DFT results

At the HISS level, HfZr₂Cu in P4/mmm shows a volume of 20.4 Å³ per atom.
At the r2SCAN+D3(BJ) level, calcium chloride iodide in C2/m shows an energy of formation of -2.44 eV per atom.
At the HSE06 level, SrSc₂SnO₆ in R3 (pressure: 4 GPa) shows a computed smallest direct gap of 5.165 eV.
At the mBEEF level, PdCu₃ in R3̄m shows a density of states within about 0.4 eV of the Fermi level of 0.359 states/eV per atom.
According to PBEsol, Ra₃Sr₃Te₂O₄ in P1̄ has a bulk modulus of 30 GPa.
According to HSE06, cristobalite-type boron arsenate in I4̄ (under biaxial strain of +1.2% in the (110) plane) has a computed smallest direct gap of 7.191 eV, an energy relative to the unstrained cell of 1.101 meV/atom and a mean in-plane stress, positive in tension of 1.644 GPa.
According to PET-OMat-S (machine-learned potential), Ti₃Sn in Pm3̄m (under biaxial strain of -0.8% in the (001) plane) (remark: without LO-TO splitting) has a top optical phonon of 243 cm⁻¹.
At the PBEsol level, TaGaCo2 in I4/mmm shows a density of states within about 0.4 eV of the Fermi level of 0.542 states/eV per atom, a spin polarisation near the Fermi level of -6.53 %, a highest zone-centre vibration of the computed cell of 246.7 cm⁻¹ and a largest spin moment on one atom of 0.981 μB.
At the PBEsol level, La₂AlIn₃Te₆ in Cm shows an elastic Debye temperature of 153.7 K.
At the r2SCAN level, InSbO4 in I41/amd (on the lattice of InPO4) shows a mean distance to the nearest neighbour of 1.822 Å and a mean distance from the Sb site to its 4 nearest neighbours of 1.786 Å.
At the PBEsol level, HgZn₃O₄ in P4̄m2 shows an energy of formation of -1.16 eV per atom.
At the r2SCAN level, PbSnSSe in R3m (under biaxial strain of -2% in the (0001) plane) shows an energy relative to the unstrained cell of 5.792 meV/atom and a mean in-plane stress, positive in tension of -1.697 GPa.
According to HSE06, Sr₂SeTe in R3̄m has a computed smallest direct gap of 3.176 eV.
According to r2SCAN, Cd₄Hg₂STe₅ in P3m1 has a lattice constant a of 4.570 Å, a lattice constant c of 22.34 Å, a density of 6.251 g/cm³, a mean distance to the nearest neighbour of 2.767 Å, a shortest distance from S to its first shell of neighbours of 2.540 Å and a longest distance from S to its first shell of neighbours of 2.709 Å.
According to HSE06, Sc3Pd2Mg in P4/mmm has a computed band gap of 0.00 eV.
At the PBEsol level, WMo2Cr in F-43m (-2.25% biaxial strain in the (001) plane) (remark: without LO-TO splitting) shows a top optical phonon of 282 cm⁻¹.